(312) twin boundary of NiSi in its MnP-type structure; r²SCAN (remark: not checked against measurements; a lower structure may exist); ideal work of separation referenced to relaxed pristine surfaces 2.93 J m-2
an O vacancy with added 2 F near the interface of HfO2/SiO2 on Si0.75Ge0.25(001) strained to Si, 0.1 Å into the amorphous SiO2 from interface 1, the upper (001) face of Si0.75Ge0.25 against SiO2; HSE06 (remark: one site in one model); integrated spin density in charge state +1 1 Bohr magnetons; maximum Hirshfeld spin moment on a single atom (Si), charge state +1 0.48 Bohr magnetons
VSi₂ [P6₂22, hexagonal], random vacancies on the V sublattice, 5.8 defects per 100 lattice sites, i.e. 17% of the V sublattice; PBEsol; typical spacing from one vanadium atom to the closest other vanadium atom 3.06 Å; typical interatomic distance from vanadium to the closest silicon atom 2.47 Å; typical spacing from one silicon atom to the closest other silicon atom 2.46 Å
the reaction NiI2* → NiI* + I* on Al/Ni-terminated NiAl(110); r2SCAN+rVV10//rev-vdW-DF2 (remark: this method puts whole depositions too far uphill); Δ_rE for separately adsorbed species 0.25 eV
D019 Rh₃Mo [P6₃/mmc, hexagonal], single-crystalline, specularity parameter p = 0, average over crystal orientations; PBEsol + a Boltzmann size-effect model (remark: not checked against measurements; its bulk resistivity comes from a calculation that missed its lab check); 295 K resistivity of a square nanowire, 5 nm × 5 nm cross-section 36.7 μΩ cm; 295 K resistivity of a square nanowire, 10 nm × 10 nm cross-section 27.1 μΩ cm; 295 K resistivity of a square nanowire, 20 nm × 20 nm cross-section 22.1 μΩ cm; 295 K resistivity of a square nanowire, 50 nm × 50 nm cross-section 19.1 μΩ cm
water-induced Ge–H bond scission in the GeH(GeH₃)₂–H cluster model of Ge in aqueous media, direct mechanism in pure water, no adduct, 4 extra explicit H2O; B3LYP-D4/C-PCM (remark: this method missed its lab check; ωB97M-V's barriers for Ge and SiGe are far above those from measured etch rates); ΔG at 25 °C from the lower to the upper of the two points defining the ωB97M-V barrier 190.9 kJ mol⁻¹
gas-phase reaction MoO(OiPr)4 → Mo(O)H(OiPr)3 + Me2CO; ωB97M-V//PBE0-D3(BJ) (remark: not checked against measurements); reaction enthalpy at 298 K 124.3 kJ mol⁻¹; reaction free energy at 298 K and 1 bar 62 kJ mol⁻¹; reaction free energy at 500 K and 1 bar 18 kJ mol⁻¹; reaction free energy at 700 K and 1 bar -24 kJ mol⁻¹
pristine (-111) facet of m-HfO₂, O atom (bonded to C, and to Hf of the surface; accepting an H bond from O) of intact adsorbed acetylacetone (enol), adsorbate coverage of 0.76 per nm²; HSE06 ΔSCF on r2SCAN+rVV10 geometries (remark: its lab check passed, but had no case like this; at best metastable, as a reacted form is lower); O 1s binding energy (referenced to the vacuum level of the adsorbate-free surface, calibrated to one measured line) 536.59 eV; O 1s binding energy shift relative to the substrate peak 1.10 eV
an adlayer of ScCp on Sc/Si-terminated ScSi(010) (axes c < a < b), 1.16 nm² cell; RPBE//rev-vdW-DF2 (remark: not checked against measurements; lies above a mixture of thinner and denser layers in rev-vdW-DF2); mean reaction energy per adsorbate for forming the adlayer from Sc(s), CH₄(g) and H₂(g), at 1.7 nm⁻² 5.42 eV; mean reaction energy per adsorbate for forming the adlayer from Sc(s), CH₄(g) and H₂(g), at 2.6 nm⁻² 5.41 eV
CsCl-type NiAl(110) / 4 atomic planes of bcc Ta(110) / CsCl-type NiAl(110) junction, listed from the bottom up, matched at 4:6:4 surface cells, each crystal's close-packed rows turned from the last one's by 16° then 16°; r2SCAN + Landauer transport (remark: this method missed its lab check on sharp joins of pure metals; an idealized interface); AR 1.96 fΩ m²; mean reflection coefficient for electrons 66.8 %; specific Landauer conductance (per unit area) 0.3410 ×10¹⁵ S/m²
amorphous SiO2 with 4.1 OH per nm², reaction O-H* + Ru(cymene)(chd) → O-Ru(chd)(cymene·H)* (Ru(cymene)(chd) = (1,3-cyclohexadiene)(p-cymene)ruthenium) at a full inhibitor layer of bis(dimethylamino)dimethylsilane (bound by SiMe2(NMe2)2 + H* → SiC4H12N* + C2H7N; 2.1 per nm²), less one molecule per cell,, 1.45 nm² cell; r2SCAN+rVV10 (remark: one patch of a glass that a learned potential made; the reference layer relaxed to a lower form; the slab has a lower form); Bader partial charge on the reacting O atom in the transition-state structure -1.52 e; Bader partial charge on the reacting H atom in the transition-state structure 0.38 e; Bader partial charge on the reacting Ru atom in the transition-state structure 0.75 e; Bader partial charge on the reacting C atom in the transition-state structure -0.16 e
amorphous TiO₂ surface with an OH density of 4.1 nm⁻², reaction [C5H13O2Si]* + Ru(tmm)(CO)3 → [C5H13O2Si]Ru(tmm)(CO)2* + CO (Ru(tmm)(CO)3 = tricarbonyl(trimethylenemethane)ruthenium) at a full inhibitor layer of trimethoxy(propyl)silane (bound by Si(nPr)(OMe)3 + H* → SiC5H13O2* + CH4O; 2.0 per nm²), less one molecule per cell,, cell footprint 1.46 nm², gas pressure set to 10 Pa; transition-state theory on rev-vdW-DF2//r2SCAN+rVV10 (remark: not checked against measurements; one patch of a glass that a learned potential made; with estimated vibrations); log10 k_fwd (k_fwd in s⁻¹, adsorbed reactant) at 250 °C -7.1
the reaction AlH3I* → AlH2I* + H* on Cu(111); harmonic transition-state theory on rev-vdW-DF2 (remark: this method missed its lab check on barriers; the path may not begin at the reactant's pose; the saddle is mainly another motion than the bond's breaking); log10(k_rev/s⁻¹) at 300 °C, per site at unit coverages 10.5
Si(100)-(2×1), with one OH and one H on each dimer, and every OH on the same side of the row, band of the O-H stretch of OH bonded to Si (one mode per cell) at the reacting site after the step O-H* + MoO2Cl2 → O-MoO2Cl* + HCl, 1.2 nm² cell; rev-vdW-DF2 (remark: not checked against measurements; the product may have lower forms); IR intensity per cell with the field normal to the surface 15 km/mol
neutral Cl atom interacting with a neutral Te atom in vacuum, lowest state found, E(AB) − E(A) − E(B); scalar-relativistic Hartree-Fock (remark: not checked against measurements); pair potential V(r) at r = 0.25 Å 9239.5 eV; pair potential V(r) at r = 0.3 Å 6169.9 eV; pair potential V(r) at r = 0.35 Å 4182.6 eV; pair potential V(r) at r = 0.4 Å 2940.9 eV; pair potential V(r) at r = 0.45 Å 2141.3 eV; pair potential V(r) at r = 0.5 Å 1607.2 eV
aqueous Si–N cleavage of the Si(NHSiH₃)₃-NH₂ cluster model of SiN_x with water as the reactant and H₂SO₄ as the promoter, 3 more waters included explicitly, 1 mol dm⁻³ etchant with its components already associated, proceeds associatively; B3LYP-D4/C-PCM (remark: this method missed its lab check; ωB97M-V's Si-N barriers are far below those from measured etch rates); ΔG at 25 °C from the lower to the upper of the two points defining the ωB97M-V barrier 48.2 kJ mol⁻¹